Within LAK on r²SCAN geometries, an In atom (bonded to 5 O; 3.63 Å from the defect) at interstitial H (charge -1; as H on metal; nearest metals Zn at 1.7 Å, Zn at 1.8 Å, Ga at 3.3 Å, In at 3.5 Å and In at 3.6 Å) in InGaZnO4 (amorphous, low density, 5.24 g/cm³) (remark: such values missed their lab check, which had only other elements; a learned potential made the glass; usually not the lowest form at this charge; includes a lasting rearrangement of the glass) is found to have a nuclear quadrupole interaction constant C_Q(¹¹⁵In) of -333 MHz.